Simulation summary

- MgSc2SnO6 (space group P-3m1, No. 164), (10-10)-oriented surface, 11.6 Å film: r2SCAN+D3(BJ)-ATM electron affinity 3.54 eV